Calculated properties

crystal	symmetry	lab value	method	result
rock-salt barium monoselenide	No. 225	electronic permittivity 4.9 (rock-salt), refractive index 2.268 (B1, at 589 nm)	HSE06 hybrid DFT	high-frequency dielectric constant 4.70; refractive index 2.17; Δn 0.000; below-gap reflectance 0.136; electronic polarizability 9.51 Å³ per formula unit
Sr2Bi2O7	No. 74	-	r2SCAN meta-GGA	high-frequency dielectric constant 4.89; ionic dielectric constant ε_ion 13.7; refractive index 2.21; Δn 0.076; below-gap reflectance 0.142; electronic polarizability 22.5 Å³ per formula unit